DFT results

Task: estimate the r2SCAN on r2SCAN+rVV10 geometries result for 2H-stacked MoS2 (P63/mmc) in which arsenic substitutes for 2.08% of the sulfur atoms (impurity density 7.7×10²⁰ cm⁻³) (layered bulk, neutral dopants in a periodic supercell, undoped r2SCAN+rVV10 lattice parameters, without SOC) (remark: not checked against measurements).
Answer: number of delocalised holes introduced per dopant 1

Task: estimate the HSE06 on r2SCAN+rVV10 geometries result for substitutionally doped 2H-MoTe2 (P63/mmc, Ta on Mo, site fraction 12.5%, N_Ta = 1.6×10²¹ cm⁻³) (layered bulk, neutral dopants in a periodic supercell, undoped r2SCAN+rVV10 lattice parameters, without SOC) (remark: not checked against measurements).
Answer: number of delocalised holes introduced per dopant 1 and computed undoped host band gap 1.181 eV

Task: estimate the r2SCAN meta-GGA result for heavily indium-doped Si3Ge (P-4m2) with 4.17% silicon-site substitution (1.5×10²¹ cm⁻³) (ordered alloy, periodic array of neutral dopants, site beside 2 Si and 2 Ge, at the undoped r2SCAN lattice, site symmetry mm2, no spin-orbit coupling) (remark: not checked against measurements; another form is close in energy, and other methods may prefer it).
Answer: number of delocalised holes introduced per dopant 1

Task: estimate the LAK on r2SCAN geometries result for silicon-doped InP (F-43m) with a dopant concentration of 6.1×10²⁰ atoms/cm³ (3.12% of the phosphorus replaced) (regular array of uncharged dopant atoms, r2SCAN+rVV10-optimized cell of the undoped host, spin-orbit effects omitted) (remark: not checked against measurements).
Answer: number of delocalised holes introduced per dopant 1

Task: estimate the TASK on r2SCAN geometries result for the P-4m2 phase of Si3Ge with aluminum substituted for 6.25% of its germanium atoms (7.5×10²⁰ dopants per cm³) (ordered-alloy model without spin-orbit coupling, periodic arrangement of neutral dopant atoms, undoped bulk r2SCAN cell dimensions) (remark: not checked against measurements).
Answer: number of delocalised holes introduced per dopant 1

Q: What does TASK on r2SCAN geometries give for SiGe (F-43m) with Al on 1.56% of the Si sites (3.7×10²⁰ cm⁻³) (ordered alloy, periodic array of neutral dopants, at the undoped r2SCAN lattice, no spin-orbit coupling) (remark: not checked against measurements)?
A: The number of delocalised holes introduced per dopant is 1.

Q: What does HSE06 on r2SCAN geometries give for cadmium-doped GaAs (F-43m) with a dopant concentration of 8.1×10²⁰ atoms/cm³ (3.7% of the gallium replaced) (without spin-orbit coupling, periodic arrangement of neutral dopant atoms, undoped bulk r2SCAN cell dimensions) (remark: not checked against measurements)?
A: The number of delocalised holes introduced per dopant is 1 and the computed undoped host band gap is 1.318 eV.

Q: What does LAK on r2SCAN+rVV10 geometries give for 2H-WS2 (P63/mmc) with Ta on 12.5% of the W sites (2.3×10²¹ cm⁻³) (bulk layered crystal, periodic array of neutral dopants, at the undoped r2SCAN+rVV10 lattice, no spin-orbit coupling) (remark: not checked against measurements)?
A: The number of delocalised holes introduced per dopant is 1.

Task: estimate the r2SCAN meta-GGA result for 3C-SiC (F-43m) with Ga on 3.12% of the Si sites (1.5×10²¹ cm⁻³) (periodic array of neutral dopants, at the undoped r2SCAN lattice, no spin-orbit coupling) (remark: not checked against measurements).
Answer: number of delocalised holes introduced per dopant 1

Q: What does LAK on r2SCAN geometries give for Ge (Fd-3m) substitutionally doped with 1.4×10²¹ cm⁻³ Ga (3.12 at.%) (periodically repeated neutral dopants, lattice constants fixed at the undoped r2SCAN values, no SOC, L-point conduction band edge) (remark: not checked against measurements)?
A: The number of delocalised holes introduced per dopant is 1.

Q: What does r2SCAN meta-GGA give for beryllium-doped GaAs (F-43m) with a dopant concentration of 8.1×10²⁰ atoms/cm³ (3.7% of the gallium replaced) (without spin-orbit coupling, periodic arrangement of neutral dopant atoms, undoped bulk r2SCAN cell dimensions) (remark: not checked against measurements)?
A: The number of delocalised holes introduced per dopant is 1.

Q: What does TASK on r2SCAN+rVV10 geometries give for 2H-WS2 (P63/mmc) with Nb on 12.5% of the W sites (2.3×10²¹ cm⁻³) (bulk layered crystal, periodic array of neutral dopants, at the undoped r2SCAN+rVV10 lattice, no spin-orbit coupling) (remark: not checked against measurements)?
A: The number of delocalised holes introduced per dopant is 1.

Task: estimate the r2SCAN meta-GGA result for the P-4m2 phase of Si3Ge with indium substituted for 2.08% of its silicon atoms (7.5×10²⁰ dopants per cm³) (ordered alloy, periodic array of neutral dopants, site beside 2 Si and 2 Ge, at the undoped r2SCAN lattice, site symmetry mm2, no spin-orbit coupling) (remark: not checked against measurements; another form is close in energy, and other methods may prefer it).
Answer: number of delocalised holes introduced per dopant 1

Task: estimate the r2SCAN on r2SCAN+rVV10 geometries result for 2H-stacked MoTe2 (P63/mmc) in which arsenic substitutes for 2.08% of the tellurium atoms (impurity density 5.4×10²⁰ cm⁻³) (layered bulk, neutral dopants in a periodic supercell, undoped r2SCAN+rVV10 lattice parameters, without SOC) (remark: not checked against measurements).
Answer: number of delocalised holes introduced per dopant 1

Task: estimate the LAK on r2SCAN geometries result for germanium-doped InAs (F-43m) with a dopant concentration of 5.6×10²⁰ atoms/cm³ (3.12% of the arsenic replaced) (regular array of uncharged dopant atoms, r2SCAN+rVV10-optimized cell of the undoped host, spin-orbit effects omitted) (remark: not checked against measurements).
Answer: number of delocalised holes introduced per dopant 1

Task: estimate the r2SCAN on r2SCAN+rVV10 geometries result for 2H-MoS2 (P63/mmc) with V on 2% of the Mo sites (3.7×10²⁰ cm⁻³) (bulk layered crystal, periodic array of neutral dopants, at the undoped r2SCAN+rVV10 lattice, no spin-orbit coupling) (remark: not checked against measurements).
Answer: number of delocalised holes introduced per dopant 1

Q: What does TASK on r2SCAN geometries give for Si (Fd-3m) doped with 1.56 at.% substitutional B (7.7×10²⁰ cm⁻³) (without spin-orbit coupling, periodic arrangement of neutral dopant atoms, undoped bulk r2SCAN cell dimensions) (remark: not checked against measurements)?
A: The number of delocalised holes introduced per dopant is 1.

Task: estimate the r2SCAN meta-GGA result for GaN (P63mc) with Mg on 2.78% of the Ga sites (1.2×10²¹ cm⁻³) (periodic array of neutral dopants, at the undoped r2SCAN lattice, no spin-orbit coupling) (remark: not checked against measurements).
Answer: number of delocalised holes introduced per dopant 1

Task: estimate the LAK on r2SCAN geometries result for Si3Ge (P-4m2) with Al on 4.17% of the Si sites (1.5×10²¹ cm⁻³) (ordered alloy, periodic array of neutral dopants, site beside 2 Si and 2 Ge, at the undoped r2SCAN lattice, site symmetry mm2, no spin-orbit coupling) (remark: not checked against measurements; another form is close in energy, and other methods may prefer it).
Answer: number of delocalised holes introduced per dopant 1

Q: What does TASK on r2SCAN geometries give for Si (Fd-3m) doped with 0.781 at.% substitutional Al (3.9×10²⁰ cm⁻³) (without spin-orbit coupling, periodic arrangement of neutral dopant atoms, undoped bulk r2SCAN cell dimensions) (remark: not checked against measurements)?
A: The number of delocalised holes introduced per dopant is 1.

Task: estimate the r2SCAN meta-GGA result for silicon-doped InAs (F-43m) with a dopant concentration of 2.8×10²⁰ atoms/cm³ (1.56% of the arsenic replaced) (regular array of uncharged dopant atoms, r2SCAN+rVV10-optimized cell of the undoped host, spin-orbit effects omitted) (remark: not checked against measurements).
Answer: number of delocalised holes introduced per dopant 1

Q: What does TASK on r2SCAN geometries give for magnesium-doped InP (F-43m) with a dopant concentration of 7.3×10²⁰ atoms/cm³ (3.7% of the indium replaced) (regular array of uncharged dopant atoms, r2SCAN+rVV10-optimized cell of the undoped host, spin-orbit effects omitted) (remark: not checked against measurements)?
A: The number of delocalised holes introduced per dopant is 1.

Task: estimate the TASK on r2SCAN geometries result for zinc-blende SiC (3C, F-43m) with 6.25% Al substitution on the Si sublattice (3.0×10²¹ dopants/cm³) (without spin-orbit coupling, periodic arrangement of neutral dopant atoms, undoped bulk r2SCAN cell dimensions) (remark: not checked against measurements).
Answer: number of delocalised holes introduced per dopant 1

Task: estimate the HSE06 on r2SCAN geometries result for gallium-doped SiGe (F-43m) with a dopant concentration of 7.3×10²⁰ atoms/cm³ (3.12% of the germanium replaced) (ordered-alloy model without spin-orbit coupling, periodic arrangement of neutral dopant atoms, undoped bulk r2SCAN cell dimensions) (remark: not checked against measurements).
Answer: number of delocalised holes introduced per dopant 1 and computed undoped host band gap 1.091 eV